Computed values

| compound | space group | theory | result |
|---|---|---|---|
| WO2Br2 | Cc | r2SCAN+rVV10 shifted to the HSE06 gap | calculated excess of the optical onset over the energy gap 0.32 eV; lowest photon energy with direct absorption coefficient α_dir ≥ 10 μm⁻¹ 2.44 eV; direct-transition absorption coefficient α(589 nm) 0.083 per μm; ideal solar cell efficiency η (thickness L = 0.5 μm, direct absorption) 14.6 % |
| Ti2PdPt2 | P4/mbm | DFT (r2SCAN) | free-carrier plasma energy without interband screening 2.93 eV; lowest of the three principal unscreened plasma energies 2.44 eV; ħω of the lowest plasmon 10.97 eV; total solar absorptance of an opaque surface 43 %; visible light transmission (VLT) through a 10 nm film 21 %; spectral width of the indefinite-permittivity range 0.00 eV |
| Y2Os2Ge2B | C2/m | DFT (r2SCAN) | cell volume per atom 18.0 Å3/atom |
| BiBrCl2 | Cm | hybrid DFT (HSE06) | calculated E_gap 3.81 eV |
| Ag6AuBi | P4/mmm | DFT (r2SCAN) | Drude plasma frequency 6.31 eV; RMS Fermi velocity 9.98 ×10⁵ m/s; resistivity–mean free path product (ρλ) 13.0 ×10⁻¹⁶ Ω m²; smallest principal plasma frequency 6.23 eV; Drude plasma energy (maximum over directions) 6.34 eV; resistivity × MFP along the best axis 12.8 ×10⁻¹⁶ Ω m² |
| Sc2Pt9In | P4/mmm | DFT (r2SCAN) | stiffness matrix element C11 309 GPa; stiffness matrix element C12 174 GPa; stiffness matrix element C13 174 GPa; stiffness matrix element C33 304 GPa; stiffness matrix element C44 101 GPa; stiffness matrix element C66 107 GPa |
| W2FeNi6 | C2/m | DFT (r2SCAN) | g(EF) 0.86 per eV per atom |
| CaPdAs | I4_1md | DFT (r2SCAN) | g(EF) 0.32 per eV per atom |
| PuGa6 | P4/nbm | DFT (r2SCAN) | ε2 at 0.5 eV excluding the intraband (Drude) term 85; ε2 at 0.75 eV excluding the intraband (Drude) term 51; ε2 at 1 eV excluding the intraband (Drude) term 41; ε2 at 1.25 eV excluding the intraband (Drude) term 34; ε2 at 1.5 eV excluding the intraband (Drude) term 35; ε2 at 2 eV excluding the intraband (Drude) term 30 |
| DyOsB2 | Pnma | DFT (r2SCAN) | ε2 at 3 eV excluding the intraband (Drude) term 12; ε2 at 5 eV excluding the intraband (Drude) term 10 |
| CaAu2Zn4 | P4_2/mnm | DFT (r2SCAN) | number of 5d electrons per gold atom in filled states 9.8; occupied Au 5d band centre relative to EF -5.23 eV; number of 3d electrons per zinc atom in filled states 10; occupied Zn 3d band centre relative to EF -7.72 eV |
| Tl2GdP2S7 | C2/m | r2SCAN+rVV10 | fully spin-polarised energy range at the top of the valence band 0.04 eV; opposite-spin conduction band edge above the CBM 0.04 eV |
| LiVPO4 | Cmcm | r2SCAN+U | effective hole mass parallel to b 9.1 m₀; a-axis hole effective mass 15 m₀; m*h,∥c 15 m₀ |
| CaY5Te6 | C2/m | r2SCAN+rVV10 | stiffness matrix element C11 102 GPa; stiffness matrix element C12 35.5 GPa; stiffness matrix element C13 53.1 GPa; stiffness matrix element C22 102 GPa; stiffness matrix element C23 55.3 GPa; stiffness matrix element C33 81.9 GPa |
| NaAg2PuCl6 | R-3 | r2SCAN+rVV10 | site-projected magnetic moment of Pu 4.71 Bohr magnetons |
| Mg2CrGa3 | Cmcm | DFT (r2SCAN) | mean atoms-in-molecules (AIM) basin volume for Mg 6.8 Å³; mean atoms-in-molecules (AIM) basin volume for Cr 16.9 Å³; mean atoms-in-molecules (AIM) basin volume for Ga 24.2 Å³ |